DFT results

We ran r²SCAN on GaIn2NSb2 (space group No. 156) (+1.5% biaxial strain in the (11-20) plane) and found that its ħω_p (directional average) is 1.993 eV, its orientationally averaged ρλ figure of merit is 70.67 10⁻¹⁶ Ω m², its energy difference ΔE with respect to the unstrained lattice is 3.296 meV per atom and its average in-plane normal stress (+ tensile, − compressive) is 1.360 GPa. We ran PBEsol on W7Mo2 (space group No. 164) and found that its second-order elastic constant C33 is 523.5 GPa, its second-order elastic constant C44 is 158.7 GPa, its Hill-averaged Poisson ratio is 0.288, its isotropic aggregate VP is 5.461 km s⁻¹, its transverse sound velocity vt of the polycrystalline aggregate is 2.981 km s⁻¹ and its ΘD (elastic) is 396.1 K. We ran r²SCAN on Ca2SrAs2 (space group No. 164) (+1.2% biaxial strain in the (0001) plane) (remark: without LO-TO splitting) and found that its highest Γ-point phonon frequency is 212 cm⁻¹. When CdRbAsF6 (space group No. 149) is calculated with r²SCAN, the calculated smallest direct gap is 4.658 eV. When silver tetraiodocadmate (space group No. 121) (-2.4% biaxial strain in the (100) plane) is calculated with PBEsol, the lowest zone-centre optic mode frequency (negative when imaginary) is 30.92 cm⁻¹, the one-third of the trace of the high-frequency dielectric tensor is 5.164 and the n_avg (long-wavelength limit, mean over directions) is 2.272. We ran PBEsol on YLa3B4S12 (space group No. 6) and found that its mean atomic volume is 22.0 Å³/atom. When spinel CdIn2O4 (space group Fd-3m) is calculated with PBE0, the calculated energy band gap is 3.24 eV. We ran OFR2 on PtSn2S6 (space group No. 12) and found that its electron effective mass m* is 0.45 m_0. We ran PBEsol on ZnMg2BN3 (space group No. 194) (remark: doubtful) and found that its εs is 9.2. We ran r²SCAN on Sn2Ti3Zr3P (space group No. 189) (on the lattice of Zr3Ti3Ge2P) and found that its density of states N(E) averaged over approximately EF ± 0.2 eV is 0.309 states/eV per atom. We ran HSE06 on gadolinium oxyselenide (space group No. 164) and found that its magnetic moment is 2.80 μB per atom. When Al2MgSe4 (space group No. 121) is calculated with GW (G0W0 from HSE06), the calculated smallest direct gap is 3.910 eV.